Computed values

1. Ru substitution for Al at the Al-terminated θ-CuAl2(001) ∥ Ta-terminated WC-type TaN(0001) CSL interface, lowest-energy site, one solute atom per 1.08 nm², 3:15 surface unit cell match, twist angle 15°, TaN strain 0.1% and -3.7%: r2SCAN (remark: an idealized interface, with no sites tried inside the TaN) shortest Ru-Al distance from the solute 2.48 Å, shortest Ru-Cu distance from the solute 2.59 Å, Bader charge of the Ru solute -2.48 e, Voronoi volume of the Ru solute 14.2 Å³
2. aqueous-phase scission of the indium–nitrogen bond in InCl2(H2O)-NHIn(OH)2(H2O) (a molecular model for InN) by the OH⁻ ion, hydrolysis reaction, 3 additional explicit waters, etchant concentration 1 mol/L: ωB97M-V/SMD//B3LYP-D4 (remark: this method missed its lab check; includes the metal's uptake of water; the metal may hold too few waters; forms with a further bridge, which can be much lower, were left out) Gibbs energy of the reactant complex relative to the separated reactants (25 °C) -62.3 kJ/mol, Gibbs energy of the transition state relative to the separated reactants (In-N breaks, 25 °C) -4.3 kJ/mol, Gibbs energy of the product complex relative to the separated reactants (25 °C) -73.5 kJ/mol
3. H-occupied O vacancy in amorphous In-Zn oxide with In:Zn = 1:5, averaged over 7 sites, each with 4 Zn neighbours: HSE06 (remark: a learned potential made the glass; not checked against measurements; leaves out levels buried in the valence band; some of its traps are shallow in r2SCAN, and may ionise in a larger cell) filled Kohn-Sham defect level relative to the conduction band minimum (charge -1) -0.53 eV
4. regular Zr–O bond near the interface between amorphous Al2O3 and amorphous ZrO2 on top of it, 1.3 Å into the amorphous ZrO2 from interface 1, total charge 0, reaction: Zr-O + H2 → Zr-H + H-O: HSE06 (remark: one path at one site in one model; an end point may not be fully relaxed; more than one step, with one saddle converged; not checked against measurements) energy of the transition state relative to the neutral site alone and H2 in the gas 1.60 eV
5. C2H5 on the (0001) face of ruthenium precovered by N,N′-dimethylacetamidinate at 3.1 per nm², 1.59 nm² cell, Me-amd: N,N'-dimethylacetamidinate: rev-vdW-DF2 (remark: this method missed its lab check on clean surfaces; the clean surface's cell may differ in width) change in adsorption energy from the clean surface (positive if weaker) 0.70 eV
6. α-cristobalite SiO2(101) surface with 4.9 single silanol groups per nm², band of the bend of OH bonded to Si (mixed with the Si-O stretch of OH bonded to Si; motion of the slab's own bonds; one mode per cell) at the reacting site before the step O-H* + Ru(EtCp)(dmpd) → O-Ru(dmpd)* + EtCpH (dmpd = 2,4-dimethylpentadienyl), cell covering 1.6 square nanometres: r²SCAN+rVV10 (remark: not checked against measurements) infrared intensity (per cell, field normal to the surface) 2.2 km/mol
7. orthorhombic Pca2_1 ZrO2:Sr (3.12% of cation sites) with compensating vacancies on 1.56% and additional uncompensated vacancies on 3.12% of the O sites, zero stress, single Zr31SrO61 SQS, single domain, axis 1 ∥ long axis, axis 3 ∥ P (fluorite reference): LDA (remark: not checked against measurements) elastic constant C44 78 GPa, elastic constant C55 81 GPa, elastic constant C66 109 GPa
8. wurtzite GaN, Li-Fe pair (Li(i)–Fe(Ga)), ground-state configuration in each charge state: HSE06 (remark: not checked against measurements) lowest principal value of the elastic dipole (positive if it expands the crystal) (charge +1, Fermi level at the valence band top) 5.1 eV, middle principal value of the elastic dipole (positive if it expands the crystal) (charge +1, Fermi level at the valence band top) 8.4 eV, highest principal value of the elastic dipole (positive if it expands the crystal) (charge +1, Fermi level at the valence band top) 8.6 eV
9. o-HfO2 (Pca21), O interstitial, total spin moment of 0 μB in the +2 charge state and 1 μB in the +1 charge state, with a metastable structure in the +2 charge state: HISS (remark: a lower electronic state was found; one charge is never the lowest (negative U); one vibration describes it poorly; such barriers missed their lab check, and real ones can be far lower) classical capture barrier from the configuration-coordinate curves (hole capture at charge +1) 0.58 eV
10. As dangling bond (backed by two Ga and one Al) with added OH near the interface of Al2O3 on As-terminated GaAs(001), 1.0 Å inside GaAs from interface 2, where its bottom As-terminated (001) surface meets Al2O3: HISS (remark: one site in one model; shallow levels aren't counted; a lower structure may be missing; the passivant also bonds to other atoms) stable charge across the gap of GaAs 0.00 e
11. NH2-treated Ga dangling bond (N3 back-bonded) near the Si3N4/Al0.25Ga0.75N interface on the polar faces, in the Al0.25Ga0.75N layer, 0.6 Å from its metal-polar (0001) boundary with Si3N4 (interface 1): r2SCAN (remark: one site in one model; the defect moves or rebonds away from this site; the site was built around H, so may be tight; a lower structure may be missing; the passivant also bonds to other atoms; its depth differs with its charge; not checked against measurements) binding energy (positive if bound) relative to a free NH2 radical (Fermi level at the CBM of Al0.25Ga0.75N) 3.55 eV
12. cubic CHf (Fm-3m), under [110] uniaxial tensile stress: r2SCAN Young's modulus (at small strain) 461 GPa
13. amorphous Ga-Zn-O with Ga:Zn = 1:2, hydroxyl's O at interstitial H (charge +1): r²SCAN with a full core hole (remark: such values missed their lab check; a learned potential made the glass; most sites include a lasting rearrangement of the glass) onset of the O K-edge absorption (where the cross-section reaches 0.25 Mb, with 1 eV broadening, calibrated to ZnO's measured peak, mean over the 3 sites where it's bonded to 2 Zn) 533.43 eV, onset of the O K-edge absorption (where the cross-section reaches 0.25 Mb, with 1 eV broadening, calibrated to ZnO's measured peak, mean over the 9 sites where it's bonded to 3 Zn) 533.76 eV, centroid of the O K-edge absorption (over 528 to 548 eV, with 1 eV broadening, calibrated to ZnO's measured peak, mean over 27 sites) 539.48 eV, centroid of the O K-edge absorption (over 528 to 548 eV, with 1 eV broadening, calibrated to ZnO's measured peak, lowest of 27 sites) 538.66 eV, centroid of the O K-edge absorption (over 528 to 548 eV, with 1 eV broadening, calibrated to ZnO's measured peak, highest of 27 sites) 540.01 eV, scatter (1σ) of the centroid of the O K-edge absorption (over 27 sites) 0.29 eV
14. HfSiO4 (I41/amd), F on O's site next to a vacancy of Hf, charge 0, spin 1/2, about C1 symmetry, nucleus: O with 1 Si at 1.61 Å and 2 Hf at 2.13 to 2.27 Å, 2.73 Å from the atom with the most spin: DD-PBE0 on HSE06 geometries (remark: this charge is never the stable one; the sign means little, as η is near 1) quadrupole coupling eQVzz/h of ¹⁷O -2.80 MHz
15. MgO (Fm-3m), B on Mg's site, charge -1, C4v symmetry: r2SCAN bond length B-O (at the defect) 1.350 Å, net spin moment 0 μB
16. In-Ga-Zn oxide (amorphous, 1:1:4 metal atomic ratio), Ga atom (bonded to 5 O; 3.30 Å from the defect) at interstitial H (charge -1; as a hydroxyl; nearest metals Zn at 2.3 Å, Zn at 2.5 Å, Zn at 2.5 Å, Zn at 2.6 Å and Zn at 2.9 Å): HSE06 on r²SCAN geometries (remark: such values missed their lab check; a learned potential made the glass; metals trap two of the electrons, and in HSE06 such forms are almost never as stable as charge +1; includes a lasting rearrangement of the glass) quadrupole coupling C_Q of ⁷¹Ga 18.3 MHz
17. Nb(CH3) adsorbed on the Si-terminated NbSi2(10-12) surface precovered with 9.8 Si atoms/nm², 1.53 nm² of surface per periodic cell: rev-vdW-DF2 net Bader charge on the adsorbate 0.72 e, work function change on adsorption -0.07 eV, highest harmonic wavenumber of the adsorbate 3033 cm-1
18. one Ni adatom on the S-terminated face of free-standing Janus WSSe monolayer (2H phase): rev-vdW-DF2 (remark: not checked against measurements) formation energy when neutral (from fcc Ni) 1.63 eV
19. In-Ga-Zn oxide (amorphous, 10:1:1 metal atomic ratio), O atom (bonded to 3 In and 1 Zn; 3.85 Å from the defect) at an O vacancy holding one H (charge +1; as H on metal; the missing O was bonded to 2 Ga and 1 Zn; nearest metals Ga at 1.8 Å, Zn at 1.9 Å, Ga at 2.8 Å, Ga at 3.2 Å and In at 3.5 Å): r2SCAN (remark: such values missed their lab check; a learned potential made the glass) quadrupole coupling C_Q of ¹⁷O 2.73 MHz, field-gradient asymmetry η 0.67
20. reaction Al(CH3CH(CH2)CH3)I* → AlI* + CH3CH(CH2)CH3* on Al/Cu-terminated θ-CuAl2(101): harmonic transition-state theory on RPBE//rev-vdW-DF2 log10 of the forward rate constant in s⁻¹ (200 °C) 2.2, log10 of the forward rate constant in s⁻¹ (300 °C) 4.0, log10 of the forward rate constant in s⁻¹ (400 °C) 5.3, log10 of the backward rate constant in s⁻¹ (300 °C, per site at unit coverages) 3.5
21. amorphous In-Zn-O with In:Zn = 2:1, O atom (bonded to 4 In; 3.21 Å from the defect) at an O vacancy holding one H (charge +1; as H on metal; the missing O was bonded to 2 In and 1 Zn; nearest metals Zn at 1.8 Å, In at 2.1 Å, In at 2.6 Å, In at 3.7 Å and Zn at 3.8 Å): r2SCAN (remark: not checked against measurements; a learned potential made the glass; includes a lasting rearrangement of the glass; without the cell's charged background, about 0.2 eV higher per unit of positive charge; with the core hole its sign may differ) initial-state O 1s binding-energy shift (relative to its element's mean in the defect-free film) -0.06 eV, initial-state O 1s binding-energy shift (relative to the same atom without the defect) 0.20 eV
22. wurtzite BeO (P63mc), B on Be's site, net spin 0 μB at charge -3 and 1 μB at charge -4, in a metastable form at charge -4: HSE06 (remark: the same atoms are lower as another defect; an unsure charge correction) mass-weighted displacement ΔQ between the charge states (-3/-4) 2.83 amu^½ Å, largest displacement of an atom between the charge states (-3/-4) 0.66 Å
23. (La, Sc) co-substituted perovskite BaTiO3 (4 La on Ba sites and 4 Sc on Ti sites per 8 formula units), Cc (No. 9), one stress-free SQS cell, pseudocubic setting with a ≤ b ≤ c: PBEsol (remark: the same calculation in r2SCAN+rVV10 missed its lab check; the cell is polar, so this may be a frozen ferroelectric's response) soft-mode frequency along a 61 cm-1, soft-mode frequency along b 61 cm-1, soft-mode frequency along c 73 cm-1, soft-mode share of the ionic permittivity along a 0.11, soft-mode share of the ionic permittivity along b 0.11, soft-mode share of the ionic permittivity along c 0.22
24. amorphous In-Ga-O with In:Ga = 1:1, Ga atom (bonded to 4 O; 2.78 Å from the defect) at interstitial H (charge +1; as a hydroxyl; nearest metals In at 2.5 Å, In at 2.6 Å, In at 2.7 Å, Ga at 2.8 Å and Ga at 2.8 Å): HSE06 on r²SCAN geometries (remark: such values missed their lab check; a learned potential made the glass; includes a lasting rearrangement of the glass) quadrupole coupling C_Q of ⁷¹Ga 18.3 MHz